Relaxed structures from a DFT study of As on Ga's site near the interface of Al2O3 on cation-terminated In0.5Ga0.5As(001)

They can include metastable forms and reference structures, such as a clean host or a free molecule. Learned potentials proposed many of the starting structures, and made any amorphous part.

A periodic cell (Al58As49Ga27H2In28O98, charge -1, net moment 1 μB), relaxed in r2SCAN:
262
Lattice="11.849 0 0 0 11.7451 0 0.4268 0.5867 31.418" pbc="T T T"
In 6.544 5.642 0.021
In 0.471 0.121 0.064
Ga 9.111 3.148 0.103
O 7.897 10.618 0.119
Ga 2.682 3.327 0.233
In 11.451 6.621 0.269
In 6.15 0.081 0.449
Ga 8.993 9.294 0.838
Ga 2.928 9.188 0.864
As 4.397 4.762 1.501
As 7.661 1.83 1.654
As 10.276 4.733 1.654
As 7.546 7.503 1.726
As 1.699 1.689 1.812
As 1.566 7.485 1.827
As 10.562 10.792 1.876
As 4.444 10.653 2.002
In 0.075 3.242 3.116
In 5.937 3.296 3.073
Ga 9.036 0.379 3.216
Ga 3.129 6.101 3.187
Ga 8.905 6.122 3.222
In 6.022 8.989 3.289
In 0.099 9.135 3.315
Ga 3.027 0.378 3.387
As 1.713 4.66 4.629
As 7.654 10.566 4.628
As 4.479 1.826 4.711
As 10.331 1.853 4.682
As 7.528 4.698 4.651
As 4.353 7.614 4.723
As 10.32 7.597 4.674
As 1.701 10.578 4.771
In 6.045 0.27 6.142
Ga 8.937 3.283 6.095
In 0.127 6.156 6.124
Ga 8.982 9.1 6.138
In 11.912 0.338 6.158
Ga 3.063 3.246 6.163
In 5.998 6.176 6.185
Ga 3.035 9.108 6.21
As 1.691 1.782 7.624
As 7.595 1.847 7.553
As 4.399 4.71 7.647
As 10.356 4.664 7.559
As 1.672 7.638 7.648
As 7.61 7.66 7.628
As 4.417 10.57 7.619
As 10.32 10.595 7.605
Ga 8.977 0.427 8.994
Ga 8.993 6.116 9.01
Ga 3.045 0.291 9.086
In 6.005 3.239 9.116
In 11.944 3.245 9.11
Ga 3.06 6.187 9.116
In 11.907 9.13 9.102
In 6.032 9.153 9.126
As 7.614 10.768 10.404
As 10.389 7.487 10.493
As 4.397 1.764 10.562
As 10.371 1.752 10.568
As 1.668 4.745 10.574
As 7.632 4.72 10.553
As 4.467 7.606 10.584
As 1.657 10.585 10.568
As 8.593 8.706 11.718
In 6.069 0.351 12.009
Ga 3.006 3.229 11.989
Ga 8.999 3.241 12.006
Ga 3.019 9.054 11.963
In 11.944 6.144 12.149
In 6.082 6.16 12.125
In 11.849 11.943 12.129
As 4.451 10.497 13.342
As 10.148 10.395 13.417
As 1.651 1.778 13.462
As 7.652 1.827 13.505
As 4.396 4.648 13.478
As 10.361 4.621 13.589
As 1.67 7.684 13.568
As 7.675 7.401 13.804
Ga 3.087 11.99 14.731
Ga 9.052 0.287 14.878
Ga 3.057 6.13 14.928
In 6.029 9.12 14.911
In 5.964 3.189 14.999
In 11.728 9.035 15.014
In 11.96 3.181 15.105
Ga 9.024 5.936 15.228
As 1.591 10.691 16.188
As 4.498 1.454 16.324
As 7.493 10.772 16.308
As 4.493 7.577 16.383
As 10.376 1.59 16.527
As 1.783 4.705 16.482
As 7.612 4.447 16.631
As 10.408 7.423 16.712
Ga 2.884 9.06 17.4
Ga 8.77 9.1 17.501
Ga 3.086 2.906 17.617
In 6.411 6.442 17.778
In 0.442 0.484 18.012
Ga 8.878 2.795 18.049
O 1.544 7.992 18.172
In 6.099 0.377 18.262
In 0.496 6.186 18.287
O 7.383 8.153 18.39
O 1.643 2.123 18.588
O 4.354 3.328 18.942
O 7.865 1.451 18.953
H 9.657 3.663 19.076
O 2.807 10.039 19.089
O 8.76 10.151 19.137
O 3.391 6.018 19.513
O 4.361 0.698 19.604
Al 1.368 8.984 19.594
O 5.729 10.229 19.679
O 0.75 4.632 19.765
Al 4.605 4.838 19.779
O 6.089 5.837 19.792
Al 7.229 9.29 19.752
O 11.518 9.339 19.843
O 11.68 11.764 19.954
Al 1.179 2.963 20.064
Al 10.211 10.642 20.125
Al 4.053 10.785 20.137
O 11.828 6.973 20.495
Al 4.403 2.247 20.566
Al 8.039 1.467 20.758
O 11.501 2.503 20.825
O 6.303 2.205 20.909
Al 3.13 6.818 20.992
O 2.301 8.328 20.954
O 9.607 0.495 21.127
O 2.627 2.934 21.087
Al 0.496 5.519 21.248
O 7.23 8.213 21.199
Al 11.038 8.35 21.347
O 4.785 4.029 21.372
Al 6.23 6.717 21.355
O 9.629 9.56 21.435
O 8.594 3.096 21.513
Al 11.458 0.842 21.622
O 3.224 10.625 21.804
Al 10.327 3.286 21.938
Al 6.74 3.693 21.909
O 7.373 11.924 21.931
O 2.162 5.666 21.998
O 4.583 6.935 21.987
O 4.332 1.212 22.175
O 10.993 4.91 22.231
O 1.279 0.923 22.388
Al 3.108 4.08 22.429
O 6.961 5.444 22.359
O 9.923 7.398 22.477
Al 8.524 8.562 22.498
O 0.373 9.059 22.532
Al 2.191 9.254 22.472
Al 6.014 1.097 22.605
Al 9.014 11.49 22.808
Al 2.906 12.114 22.815
O 10.897 11.454 23.046
O 11.042 2.33 23.256
O 6.548 2.705 23.365
Al 10.314 6.028 23.482
O 1.64 3.747 23.605
O 2.914 8.103 23.638
O 4.192 4.751 23.695
O 8.576 9.969 23.68
Al 1.069 2.062 23.788
Al 3.838 6.56 23.792
O 7.631 7.691 23.836
Al 11.84 10.231 23.824
O 8.863 1.169 23.952
Al 7.308 5.99 24.042
O 1.823 10.336 24.079
O 8.984 5.179 24.241
O 6.192 0.465 24.376
O 2.828 1.288 24.358
O 11.784 6.36 24.438
Al 7.357 1.779 24.602
Al 1.216 5.105 24.723
O 5.306 6.807 24.734
Al 10.344 1.674 24.892
Al 8.199 8.939 25.099
Al 2.43 8.98 25.101
O 12.123 1.449 25.234
Al 5.07 4.656 25.24
O 11.048 9.553 25.239
O 6.831 4.79 25.251
O 2.661 5.939 25.252
O 6.374 9.543 25.391
O 9.497 7.565 25.559
Al 8.565 4.139 25.709
Al 11.429 7.767 25.703
O 10.262 3.353 25.782
Al 6.1 11.225 25.848
Al 3.722 1.463 25.88
Al 5.419 8.156 25.892
O 4.657 3.028 25.962
O 7.853 2.52 26.071
O 1.27 8.31 26.216
O 3.753 8.755 26.223
O 9.776 0.494 26.268
O 1.062 4.301 26.306
O 4.596 11.801 26.539
O 8.611 9.699 26.696
Al 10.309 10.503 26.697
Al 0.768 1.045 26.841
O 4.562 5.36 26.906
Al 2.647 5.105 27.016
O 2.422 1.49 27.121
Al 11.446 3.661 27.086
Al 9.401 6.647 27.058
O 11.165 6.561 27.05
O 6.593 7.47 27.081
O 12.125 11.171 27.063
O 6.971 12.047 27.199
O 8.751 5.036 27.256
Al 8.485 1.27 27.361
Al 2.621 8.093 27.602
Al 4.886 3.661 27.733
O 11.573 2.065 27.867
O 1.942 6.448 27.983
Al 7.646 8.834 28.034
Al 5.623 6.33 28.13
O 3.132 3.809 28.204
O 10.838 9.451 28.209
Al 5.436 12.098 28.349
Al 12.131 6.201 28.449
O 4.184 7.556 28.414
O 6.069 9.709 28.436
O 4.94 2.088 28.463
O 8.833 2.657 28.539
O 6.296 4.609 28.475
O 8.882 7.461 28.466
Al 12.227 10.416 28.624
Al 8.041 4.213 28.723
O 11.768 4.491 28.682
O 1.975 9.522 28.692
Al 3.106 1.954 28.756
O 9.256 12.041 28.809
O 3.731 11.9 29.142
Al 10.569 1.417 29.225
Al 5.209 8.566 29.433
Al 10.008 8.474 29.459
O 8.448 9.499 29.519
O 6.208 7.117 29.741
O 11.45 7.184 29.674
O 11.762 11.775 29.718
Al 3.039 10.475 29.764
Al 8.091 11.16 29.783
O 6.535 12.026 29.823
O 1.738 2.132 29.908
Al 0.656 3.536 30.018
O 8.348 4.754 30.43
O 10.908 2.68 30.567
O 4.195 9.384 30.586
H 4.142 3.262 30.675
O 1.509 4.662 31.05
O 10.479 8.825 31.17
O 2.15 10.787 31.246

A periodic cell (Al58As49Ga27H2In28O98, charge +1, net moment 1 μB), relaxed in r2SCAN:
262
Lattice="11.849 0 0 0 11.7451 0 0.4268 0.5867 31.418" pbc="T T T"
In 0.48 0.117 0.046
In 6.549 5.63 0.008
Ga 9.12 3.141 0.094
O 7.907 10.613 0.122
Ga 2.676 3.317 0.224
In 11.46 6.615 0.264
In 6.159 0.076 0.445
Ga 9.008 9.295 0.834
Ga 2.936 9.181 0.856
As 4.405 4.75 1.51
As 7.674 1.823 1.657
As 10.285 4.725 1.655
As 7.565 7.485 1.722
As 1.706 1.674 1.813
As 1.574 7.479 1.829
As 10.577 10.795 1.888
As 4.453 10.645 2.001
In 0.082 3.231 3.1
In 5.949 3.282 3.064
Ga 9.049 0.386 3.217
Ga 3.134 6.095 3.177
Ga 8.914 6.103 3.219
In 6.04 8.977 3.258
In 0.116 9.13 3.31
Ga 3.035 0.365 3.38
As 1.719 4.644 4.624
As 7.665 10.559 4.616
As 4.484 1.817 4.71
As 10.345 1.862 4.707
As 7.548 4.665 4.665
As 4.372 7.614 4.711
As 10.328 7.59 4.671
As 1.719 10.569 4.788
In 6.062 0.264 6.11
Ga 8.961 3.286 6.139
In 0.131 6.14 6.097
In 5.992 6.146 6.148
Ga 8.999 9.106 6.112
In 11.919 0.329 6.155
Ga 3.063 3.231 6.15
Ga 3.084 9.111 6.201
As 1.698 1.77 7.632
As 7.603 1.81 7.575
As 4.406 4.688 7.639
As 10.361 4.712 7.619
As 1.728 7.599 7.601
As 7.609 7.645 7.584
As 4.459 10.583 7.645
As 10.334 10.567 7.615
Ga 8.966 0.37 9.005
Ga 8.937 6.159 9.035
In 0.123 9.066 9.03
Ga 3.057 0.293 9.089
In 6.008 3.225 9.093
In 11.936 3.222 9.105
Ga 3.058 6.147 9.093
In 5.994 9.035 9.09
As 7.623 4.709 10.548
As 10.369 7.563 10.539
As 1.664 10.567 10.543
As 7.547 10.675 10.468
As 10.351 1.733 10.58
As 4.411 1.764 10.567
As 1.649 4.742 10.568
As 4.431 7.571 10.593
As 9.736 9.876 11.243
Ga 3.042 3.273 11.985
Ga 9.01 3.258 11.999
Ga 3.018 9.068 11.954
In 11.979 0.302 12.109
In 6.022 0.359 12.088
In 6.075 6.151 12.09
In 11.945 6.148 12.159
As 4.402 10.507 13.37
As 1.701 1.869 13.496
As 7.631 1.866 13.495
As 4.42 4.674 13.5
As 10.355 4.638 13.583
As 1.693 7.671 13.557
As 10.315 10.514 13.562
As 7.608 7.479 13.744
Ga 3.079 0.285 14.753
Ga 8.94 0.347 14.916
Ga 3.063 6.136 14.945
In 5.995 9.174 14.934
In 5.951 3.204 15.038
In 11.95 3.222 15.13
In 11.81 8.924 15.109
Ga 9.017 6.006 15.158
As 1.582 10.717 16.187
As 4.498 1.462 16.349
As 7.466 10.788 16.336
As 4.495 7.577 16.394
As 10.381 1.58 16.502
As 1.785 4.726 16.5
As 7.622 4.511 16.589
As 10.377 7.411 16.735
Ga 2.894 9.088 17.405
Ga 8.771 9.125 17.515
Ga 3.079 2.915 17.639
In 6.417 6.46 17.814
In 0.438 0.481 18.042
Ga 8.892 2.806 18.03
O 1.527 8.03 18.142
In 6.089 0.408 18.317
In 0.541 6.196 18.344
O 7.376 8.187 18.388
O 1.622 2.135 18.582
O 7.871 1.487 18.939
O 4.351 3.344 18.939
H 9.689 3.693 19.021
O 2.812 10.056 19.077
O 8.759 10.181 19.128
O 3.371 6.031 19.508
O 4.335 0.718 19.599
Al 1.364 9.005 19.59
O 5.737 10.271 19.671
O 0.75 4.627 19.778
Al 4.587 4.85 19.791
O 6.075 5.848 19.795
Al 7.232 9.315 19.769
O 11.51 9.343 19.826
O 11.683 11.77 19.966
Al 1.171 2.957 20.08
Al 10.209 10.655 20.138
Al 4.047 10.804 20.148
O 11.829 6.967 20.472
Al 4.397 2.257 20.586
Al 8.039 1.479 20.763
O 11.483 2.509 20.816
O 6.298 2.209 20.895
O 2.295 8.336 20.938
Al 3.121 6.825 20.999
O 9.601 0.497 21.122
O 2.625 2.935 21.088
O 7.219 8.222 21.196
Al 0.488 5.519 21.265
Al 11.031 8.348 21.337
O 4.777 4.031 21.373
Al 6.224 6.724 21.368
O 9.616 9.549 21.414
O 8.591 3.105 21.5
Al 11.447 0.861 21.653
O 3.217 10.624 21.796
Al 10.319 3.294 21.945
Al 6.735 3.695 21.912
O 7.367 11.925 21.921
O 2.154 5.67 21.997
O 4.576 6.935 21.984
O 4.331 1.199 22.172
O 10.985 4.915 22.238
O 1.279 0.929 22.387
Al 3.096 4.083 22.44
O 6.953 5.444 22.359
O 9.925 7.395 22.464
Al 8.523 8.559 22.498
O 0.367 9.059 22.515
Al 2.184 9.253 22.468
Al 6.009 1.087 22.618
Al 9.005 11.495 22.815
Al 2.899 12.105 22.824
O 10.888 11.444 23.037
O 11.039 2.31 23.239
O 6.543 2.698 23.359
Al 10.303 6.038 23.495
O 1.631 3.751 23.604
O 2.909 8.101 23.631
O 4.189 4.749 23.698
O 8.577 9.966 23.673
Al 1.078 2.061 23.796
Al 3.834 6.559 23.808
O 7.633 7.689 23.828
Al 11.835 10.225 23.818
O 8.856 1.175 23.949
Al 7.291 5.992 24.049
O 1.822 10.336 24.064
O 8.974 5.177 24.237
O 6.193 0.46 24.379
O 2.827 1.289 24.359
O 11.784 6.364 24.436
Al 7.351 1.781 24.61
Al 1.212 5.11 24.73
O 5.317 6.808 24.727
Al 10.34 1.672 24.895
Al 8.2 8.937 25.099
Al 2.431 8.982 25.096
O 12.119 1.449 25.233
Al 5.068 4.636 25.242
O 6.827 4.778 25.25
O 11.048 9.55 25.235
O 2.661 5.942 25.251
O 6.381 9.54 25.39
O 9.499 7.558 25.55
Al 8.564 4.138 25.707
Al 11.432 7.768 25.705
O 10.264 3.353 25.774
Al 3.721 1.453 25.885
Al 5.424 8.154 25.892
Al 6.101 11.218 25.853
O 4.659 3.014 25.966
O 7.854 2.518 26.078
O 1.274 8.313 26.212
O 3.757 8.752 26.215
O 9.774 0.491 26.264
O 1.064 4.3 26.308
O 4.595 11.793 26.542
O 8.616 9.693 26.697
Al 10.309 10.501 26.698
Al 0.764 1.043 26.841
O 4.562 5.35 26.903
Al 2.649 5.101 27.021
O 11.167 6.561 27.048
O 2.42 1.483 27.123
Al 11.444 3.661 27.084
Al 9.402 6.644 27.054
O 6.598 7.465 27.08
O 12.12 11.169 27.061
O 6.97 12.044 27.203
O 8.755 5.03 27.255
Al 8.485 1.263 27.361
Al 2.625 8.091 27.596
Al 4.888 3.654 27.737
O 11.575 2.067 27.869
O 1.945 6.447 27.983
Al 7.652 8.827 28.035
Al 5.626 6.323 28.124
O 3.133 3.803 28.209
O 10.841 9.444 28.209
Al 12.133 6.2 28.446
O 4.19 7.553 28.406
O 6.078 9.705 28.441
Al 5.437 12.094 28.352
O 4.941 2.083 28.471
O 8.847 2.649 28.545
O 6.3 4.603 28.475
O 8.886 7.454 28.466
Al 12.228 10.413 28.62
Al 8.046 4.205 28.718
O 11.769 4.49 28.683
O 1.976 9.518 28.69
Al 3.107 1.946 28.754
O 9.256 12.031 28.805
O 3.732 11.896 29.147
Al 10.559 1.421 29.218
Al 5.212 8.559 29.429
Al 10.013 8.467 29.458
O 8.453 9.487 29.53
O 6.206 7.107 29.743
O 11.45 7.174 29.678
O 11.761 11.775 29.717
Al 3.04 10.467 29.761
Al 8.094 11.149 29.78
O 6.539 12.02 29.829
O 1.749 2.134 29.921
Al 0.657 3.535 30.013
O 8.349 4.744 30.433
O 10.912 2.677 30.571
O 4.197 9.376 30.586
H 4.162 3.275 30.685
O 1.503 4.656 31.063
O 10.493 8.823 31.175
O 2.154 10.778 31.249

A periodic cell (Al58As49Ga27H2In28O98, charge -1, net moment 1 μB), relaxed in r2SCAN:
262
Lattice="11.849 0 0 0 11.7451 0 0.4268 0.5867 31.418" pbc="T T T"
In 0.466 0.135 0.048
In 6.632 5.549 0
Ga 9.159 3.146 0.078
O 7.935 10.652 0.105
Ga 2.683 3.422 0.302
In 11.433 6.636 0.295
In 6.179 0.101 0.436
Ga 2.929 9.204 0.875
Ga 8.994 9.317 0.876
As 4.297 4.937 1.54
As 7.643 1.895 1.647
As 10.246 4.76 1.675
As 7.492 7.589 1.739
As 1.672 1.724 1.812
As 1.519 7.548 1.866
As 10.547 10.86 1.89
As 4.441 10.701 1.994
In 5.884 3.417 2.991
In 0.063 3.291 3.118
Ga 9 0.446 3.22
Ga 3.026 6.137 3.25
Ga 8.856 6.202 3.203
In 6.021 9.06 3.31
In 0.075 9.213 3.328
Ga 3.018 0.433 3.372
As 7.5 4.752 4.642
As 4.467 1.91 4.684
As 10.304 1.926 4.702
As 1.64 4.702 4.708
As 4.321 7.681 4.735
As 10.294 7.659 4.683
As 7.633 10.643 4.669
As 1.706 10.634 4.789
In 6.024 0.369 6.124
In 11.899 0.401 6.133
Ga 8.915 3.373 6.111
Ga 8.962 9.159 6.136
Ga 3.046 3.291 6.163
In 5.971 6.233 6.163
In 11.924 6.226 6.152
Ga 3.038 9.164 6.228
As 1.675 1.827 7.633
As 7.579 1.918 7.569
As 10.308 4.777 7.633
As 7.586 7.711 7.636
As 4.425 10.648 7.633
As 10.319 10.648 7.6
As 4.388 4.761 7.652
As 1.667 7.684 7.668
Ga 8.968 0.472 8.96
Ga 3.042 0.352 9.077
In 5.995 3.309 9.118
In 11.929 3.309 9.091
Ga 3.056 6.227 9.118
Ga 8.941 6.227 9.088
In 6.021 9.208 9.119
In 11.905 9.186 9.083
As 7.628 10.821 10.419
As 4.383 1.823 10.562
As 10.345 1.806 10.55
As 1.654 4.788 10.582
As 7.614 4.767 10.599
As 4.477 7.643 10.598
As 10.375 7.641 10.586
As 1.685 10.604 10.553
In 11.899 0.28 12.017
In 6.03 0.386 11.988
Ga 2.992 3.27 11.993
Ga 8.993 3.275 12.017
As 8.785 9.042 11.992
Ga 3.025 9.079 11.969
In 11.92 6.176 12.147
In 6.06 6.191 12.16
As 4.449 10.515 13.347
As 1.645 1.801 13.469
As 7.625 1.843 13.489
As 4.395 4.662 13.503
As 10.282 10.453 13.459
As 10.354 4.64 13.599
As 1.688 7.671 13.565
As 7.687 7.438 13.828
Ga 3.075 11.996 14.726
Ga 8.947 0.281 14.867
In 5.989 9.107 14.922
In 5.949 3.186 15.02
Ga 3.047 6.121 14.952
In 11.941 3.184 15.109
In 11.767 8.934 15.065
Ga 8.992 5.916 15.233
As 1.573 10.688 16.176
As 4.484 1.443 16.329
As 7.462 10.748 16.316
As 4.477 7.566 16.404
As 10.367 1.533 16.475
As 1.765 4.696 16.495
As 7.603 4.432 16.65
As 10.377 7.392 16.733
Ga 2.871 9.06 17.4
Ga 8.766 9.095 17.509
Ga 3.076 2.897 17.623
In 6.405 6.435 17.793
In 0.433 0.466 18.02
Ga 8.883 2.742 18.021
O 1.523 7.994 18.159
In 6.087 0.373 18.28
In 0.502 6.175 18.317
O 7.376 8.152 18.389
O 1.629 2.109 18.581
O 7.872 1.42 18.943
O 4.351 3.318 18.936
H 9.722 3.592 19.014
O 2.802 10.031 19.082
O 8.761 10.144 19.134
O 3.389 6.008 19.512
O 4.346 0.687 19.592
Al 1.365 8.973 19.598
O 5.729 10.227 19.671
O 0.758 4.613 19.771
Al 4.6 4.824 19.782
O 6.085 5.824 19.792
Al 7.229 9.284 19.762
O 11.515 9.323 19.843
O 11.683 11.75 19.954
Al 1.18 2.942 20.069
Al 10.213 10.632 20.134
Al 4.049 10.774 20.139
O 11.836 6.953 20.487
Al 4.404 2.23 20.57
Al 8.046 1.444 20.754
O 11.497 2.487 20.81
O 6.308 2.182 20.887
O 2.305 8.312 20.947
Al 3.135 6.803 20.997
O 9.611 0.473 21.122
O 2.632 2.917 21.084
O 7.229 8.197 21.196
Al 0.504 5.501 21.257
Al 11.04 8.331 21.347
O 4.79 4.005 21.367
Al 6.233 6.699 21.361
O 9.624 9.537 21.428
O 8.601 3.076 21.491
Al 11.458 0.837 21.643
O 3.229 10.6 21.798
Al 10.331 3.27 21.935
Al 6.744 3.667 21.9
O 7.375 11.89 21.909
O 2.168 5.649 21.997
O 4.588 6.918 21.987
O 4.34 1.178 22.16
O 11.002 4.891 22.23
O 6.967 5.417 22.345
O 1.292 0.902 22.379
Al 3.111 4.061 22.436
O 9.932 7.375 22.467
Al 8.527 8.536 22.499
O 0.378 9.037 22.527
Al 2.194 9.232 22.474
Al 6.02 1.06 22.601
Al 9.016 11.458 22.806
Al 2.913 12.086 22.817
O 10.9 11.419 23.038
O 11.054 2.282 23.225
O 6.556 2.669 23.346
Al 10.326 6.015 23.489
O 1.643 3.727 23.6
O 2.918 8.082 23.637
O 4.202 4.731 23.692
O 8.579 9.938 23.678
Al 1.093 2.036 23.788
Al 3.839 6.538 23.807
O 7.637 7.656 23.824
Al 11.847 10.206 23.829
O 8.867 1.147 23.929
Al 7.327 5.954 24.03
O 1.834 10.318 24.069
O 8.996 5.137 24.205
O 2.844 1.278 24.346
O 11.802 6.337 24.436
O 6.204 12.174 24.357
Al 7.362 1.749 24.593
Al 1.229 5.082 24.734
O 5.308 6.776 24.744
Al 10.358 1.634 24.876
Al 8.202 8.903 25.103
Al 2.443 8.964 25.104
O 12.137 1.402 25.214
Al 5.083 4.651 25.246
O 6.848 4.757 25.233
O 11.057 9.521 25.238
O 2.676 5.916 25.254
O 6.379 9.507 25.38
O 9.512 7.521 25.538
O 10.291 3.319 25.745
Al 8.593 4.103 25.679
Al 11.448 7.743 25.709
Al 6.101 11.189 25.834
Al 3.737 1.449 25.877
Al 5.426 8.126 25.908
O 4.676 3.011 25.954
O 7.874 2.489 26.053
O 1.285 8.29 26.212
O 3.764 8.737 26.222
O 9.788 12.192 26.23
O 1.079 4.273 26.306
O 4.6 11.775 26.515
O 8.62 9.659 26.695
Al 10.317 10.469 26.707
Al 0.781 1.014 26.832
O 4.583 5.339 26.918
Al 2.663 5.082 27.034
O 2.434 1.47 27.108
Al 11.454 3.638 27.079
Al 9.419 6.625 27.057
O 11.184 6.552 27.06
O 6.615 7.44 27.073
O 12.133 11.141 27.06
O 8.8 4.998 27.213
O 6.978 12.015 27.172
Al 8.507 1.209 27.327
Al 2.633 8.074 27.612
Al 4.917 3.634 27.732
O 11.589 2.039 27.842
O 1.947 6.428 27.988
Al 7.646 8.8 28.044
Al 5.661 6.301 28.145
O 3.158 3.782 28.201
O 10.842 9.429 28.218
Al 5.449 12.06 28.344
O 6.355 4.563 28.442
O 4.198 7.536 28.409
O 6.063 9.683 28.43
O 4.955 2.055 28.451
O 8.918 2.589 28.478
Al 12.137 6.185 28.473
O 8.896 7.44 28.46
Al 12.228 10.402 28.633
Al 3.121 1.93 28.748
Al 8.113 4.149 28.668
O 11.783 4.467 28.674
O 1.978 9.502 28.696
O 9.275 11.981 28.767
O 3.744 11.869 29.124
Al 10.551 1.417 29.193
Al 5.216 8.535 29.449
Al 10.005 8.458 29.475
O 8.439 9.471 29.528
O 6.228 7.094 29.733
O 11.453 7.177 29.693
O 11.761 11.769 29.708
Al 3.045 10.456 29.767
Al 8.111 11.139 29.779
O 6.557 12.009 29.809
O 1.761 2.117 29.898
Al 0.68 3.521 30.017
O 8.539 4.69 30.297
O 10.943 2.646 30.563
O 4.193 9.363 30.597
H 4.138 3.339 30.741
O 1.492 4.673 31.047
O 10.468 8.836 31.189
O 2.157 10.8 31.241
